Computed values

We ran r2SCAN+rVV10 on rhombohedral MgHgSeS (R3m, No. 160) and found that its average Bader volume of Mg is 6.8 Å^3, its average Bader volume of Hg is 25.8 Å^3, its average Bader volume of Se is 32.5 Å^3 and its average Bader volume of S is 37.6 Å^3.
We ran r2SCAN on CeCuNpS4 (P21/m) and found that its Ce 5d PDOS at E_F (states/eV/Ce atom) is 0.011, its Ce 4f PDOS at E_F (states/eV/Ce atom) is 1.79, its Cu 3d PDOS at E_F (states/eV/Cu atom) is 0.032, its Np 6d PDOS at E_F (states/eV/Np atom) is 0.011, its Np 5f PDOS at E_F (states/eV/Np atom) is 0.13 and its S 3p PDOS at E_F (states/eV/S atom) is 0.042.
When monoclinic AgBiGe2Se6 (C2/c, No. 15) is calculated with r2SCAN+rVV10, the cell volume per atom is 26.6 A^3/atom.
When rhombohedral CsIn2NpCl6 (cesium indium neptunium chloride) (R3, No. 146) is calculated with HSE06, the theoretical band gap E_g is 3.61 eV.
We ran r2SCAN+U on trigonal CaZnCoF6 (calcium zinc cobalt fluoride) (P-31c, No. 163) and found that its abs(C_Q) for Zn is 3.96 MHz, its highest ν_NQR(Zn) is 1.19 MHz, its EFG V_zz (Co) is 9.76 ×10²¹ V/m², its η of the EFG at Co is 0.00, its abs(C_Q) for Co is 99.1 MHz and its highest ν_NQR(Co) is 21.2 MHz.
When hexagonal TiPo (P6_3/mmc, No. 194) is calculated with r2SCAN, the small-sphere absorption in water over the 400–700 nm range is 11 μm²/μm³ and the small-sphere absorption in water over the 700–1350 nm range is 7.5 μm²/μm³.
We ran r2SCAN + spin-orbit coupling on monoclinic Cs3BP2 (C2/c, No. 15) and found that its valence-band spin splitting is 0.00 meV, its spin-splitting coefficient α_VB is 0.00 eV Å, its magnitude of the conduction-band spin splitting is 0.00 meV and its conduction-band spin-splitting constant α is 0.00 eV Å.
When tetragonal intermetallic ScCo4Zn8 (I4/mmm, No. 139) is calculated with r2SCAN, the unscreened Drude plasma frequency ħω_p is 4.05 eV, the minimum unscreened plasma energy over polarizations is 3.11 eV, the lowest plasmon frequency is 13.60 eV, the plasmonic figure of merit −ε′/ε″ at 633 nm is 0.09, the solar absorptance α_s (opaque) is 41 % and the luminous transmittance of a 10 nm thick film is 26 %.
When monoclinic intermetallic CaCuAu (C2/m, No. 12) is calculated with r2SCAN, the Im ε_inter at ħω = 3 eV is 7.3 and the Im ε_inter at ħω = 5 eV is 4.3.
When trigonal TlFeOsO6 (thallium iron osmium oxide) (P312, No. 149) is calculated with r2SCAN+U, the Im ε_inter at ħω = 0.5 eV is 13, the Im ε_inter at ħω = 0.75 eV is 9.7, the Im ε_inter at ħω = 1 eV is 5.5, the Im ε_inter at ħω = 1.25 eV is 3.3, the Im ε_inter at ħω = 1.5 eV is 5.3 and the Im ε_inter at ħω = 2 eV is 6.4.
We ran r2SCAN+rVV10 on orthorhombic Sn3Sb2Te (Fddd, No. 70) and found that its Fermi-level DOS including spin-orbit effects is 0.46 per eV per atom.
When trigonal Tl3Mg2VF9 (thallium magnesium vanadium fluoride) (P-3m1, No. 164) is calculated with r2SCAN+U, the Mg–F nearest-neighbor distance is 2.02 Å, the V–F nearest-neighbor distance is 2.12 Å and the Tl–F nearest-neighbor distance is 2.90 Å.